Simulation summary

Crystal  Space group  Functional  Enthalpy of mixing ΔH_mix from the P21/c end members GeS₂O₆ and SiS₂O₆ [meV/atom]
SiGeS₄O₁₂  P-1  GGA-PBE  1.548